First-principles data

1. a-SiO2 with 4.1 surface OH sites per nm², band of the umbrella of CH3 bonded to O (one mode per cell) at the reacting site after the step O-H* + SiMe3(OMe) → O-SiMe2(OMe)* + CH4, lateral cell size 1.5 nm²: r2SCAN+rVV10 (remark: not checked against measurements; one small patch, and a learned potential made the glass; the product may have lower forms) infrared band strength per cell for out-of-plane polarisation 0.0 km/mol